Computed values

Mn3FeGe3 (P2, monoclinic) | r2SCAN | net moment 1.70 μB per atom
AuInHfO5 (P2_1, monoclinic) | r2SCAN+rVV10 | net moment 0.00 μB per atom
GaGe14As (F-43m, cubic) | r2SCAN | bulk modulus 69 GPa
MnFeF5 (C2/c, monoclinic) | r2SCAN+U | shear modulus 31 GPa | Young's modulus 84 GPa
Fe3TaSe5 (P3m1, trigonal) | r2SCAN+rVV10 | energy of formation -0.43 eV per atom
S (P3221), (21-30) surface | r2SCAN+D4 | surface energy 0.13 J/m²
LiRh2O4 (Fd-3m) | PBEsol | largest atomic moment 0.24 μB | magnetisation 0.13 T | size of the spin polarisation at Fermi level 30 %
MgAuAl3 (Cmcm) | r2SCAN | net moment 0.00 μB per atom
TiFeAl (Cmcm) | r2SCAN | density 5.04 g/cm³ | energy above competing phases 20 meV/atom | cohesive energy 4.66 eV/atom | states at Fermi level 0.62 per eV per atom
RbLaReTcO6 (C2/m, monoclinic) | HSE06 | volume 12.6 Å³ per atom
LaScC2 (P1, triclinic), non-spin-polarized | r2SCAN+rVV10 | energy of formation -0.30 eV per atom
YMnZr2N4 (R3m) | r2SCAN | shear modulus 102 GPa | Young's modulus 260 GPa